| Compound | Symmetry | Method | Width of the hyperbolic range of photon energy [eV] | Chroma C* | Lightness L* | Redness a* | Yellowness b* | Least plasma energy over polarisations [eV] |
|---|---|---|---|---|---|---|---|---|
| TaNi4Al3 | P4/mmm | DFT (r2SCAN) | 0.00 | 5 | 74 | -5 | 1 | 4.25 |
| BaPtGe3 | I4mm | DFT (r2SCAN) | 0.00 | 3 | 76 | 2 | -2 | 3.99 |